With r2SCAN+rVV10 with HSE06 band edges, we obtain for a silicon vacancy in orthorhombic silicon diarsenide (site 4h at 0.19 0.76 0.5) (remark: further charges may be stable) a ZPL energy for hole capture by the -2 charge state of 0.96 eV, a dFC (hole capture, initial charge state -2) of 0.10 eV, an average phonon energy for hole capture in charge state -2 of 29 meV, a HR factor S, lower limit (h⁺ capture, charge state -2) of 3.5, a ΔEb (classical, nonradiative hole capture, q = -2) of 1.87 eV and a PL peak position for radiative hole capture by the -2 charge state of 0.86 eV.

Calculations on a silver-for-molybdenum substitution in 2H-molybdenum(IV) sulfide with DD-RSH-CAM yield a zero-phonon energy for electron capture at a centre of charge 0 of 0.88 eV, an E_rel (e⁻ capture at q = 0) of 0.04 eV, an emission peak energy for radiative electron capture in charge state 0 of 0.85 eV and a FWHM at room temperature of the luminescence from electron capture by a centre of charge 0 of 0.11 eV.

Calculations on a lanthanum vacancy in monoclinic Ti2La2SiO9 (space group C2/m) (site 4i at 0.11 0 0.69) with r2SCAN with HSE06 band edges yield a zero-phonon energy for electron capture at a centre of charge -2 of 2.58 eV, an E_rel (e⁻ capture at q = -2) of 1.12 eV, a ⟨ħω⟩ (e⁻ capture, initial q = -2) of 73 meV, a classical electron capture barrier ΔEb (initial charge -2) of 0.48 eV, an emission peak energy for radiative electron capture in charge state -2 of 1.46 eV and a FWHM at room temperature of the luminescence from electron capture by a centre of charge -2 of 0.71 eV.

Calculations on a hafnium self-interstitial in tetragonal ordered Hf0.75Zr0.25O2 (space group I-42m) with r2SCAN with HSE06 band edges (remark: further charges may be stable) yield a ZPL energy for hole capture by the +2 charge state of 3.91 eV, a dFC (hole capture, initial charge state +2) of 0.64 eV, an average phonon energy for hole capture in charge state +2 of 63 meV, a HR factor S, lower limit (h⁺ capture, charge state +2) of 10.2, a ΔEb (classical, nonradiative hole capture, q = +2) of 4.15 eV and a PL peak position for radiative hole capture by the +2 charge state of 3.26 eV.